## InCuMg₄ [C2/c, #15]
DFT (r2SCAN) results
absolute value of the nuclear quadrupole coupling constant of indium: 72.1 MHz
frequency of the uppermost In NQR line: 11.9 MHz

## SrCe2S4 [I-42d]
DFT (r2SCAN) results
absolute value of the nuclear quadrupole coupling constant of sulfur: 2.39 MHz
frequency of the uppermost S NQR line: 1.37 MHz

## MgSb [Pnma, #62]
r2SCAN+rVV10 results
absolute value of the nuclear quadrupole coupling constant of antimony: 514 MHz
frequency of the uppermost Sb NQR line: 152 MHz

## MoV₂Nb [P4/mmm, #123]
DFT (r2SCAN) results
absolute value of the nuclear quadrupole coupling constant of vanadium: 0.615 MHz
frequency of the uppermost V NQR line: 0.132 MHz
EFG Vzz (Mo): 0.20 ×10²¹ V/m²
asymmetry parameter of the electric field gradient at Mo: 0.00
absolute value of the nuclear quadrupole coupling constant of molybdenum: 0.104 MHz
frequency of the uppermost Mo NQR line: 0.031 MHz

## ordered Ba₀.₂Sr₀.₂Ca₀.₆ [Cmcm, #63]
DFT (r2SCAN) results
absolute value of the nuclear quadrupole coupling constant of strontium: 16.6 MHz
frequency of the uppermost Sr NQR line: 2.74 MHz

## As₂O₂Cl₆ [P2₁/c, #14]
r2SCAN+rVV10 results
absolute value of the nuclear quadrupole coupling constant of oxygen: 8.21 MHz
frequency of the uppermost O NQR line: 2.33 MHz

## EuLiGe₂ [Pnma, #62]
DFT (r2SCAN) results
absolute value of the nuclear quadrupole coupling constant of europium: 182 MHz
frequency of the uppermost Eu NQR line: 49.1 MHz

## C₃₉H₃₂CuIOP₂ [P1, #1]
r2SCAN+rVV10 results
absolute value of the nuclear quadrupole coupling constant of oxygen: 10.2 MHz
frequency of the uppermost O NQR line: 2.82 MHz
EFG Vzz (I): 26.5 ×10²¹ V/m²
asymmetry parameter of the electric field gradient at I: 0.36
absolute value of the nuclear quadrupole coupling constant of iodine: 442 MHz
frequency of the uppermost I NQR line: 129 MHz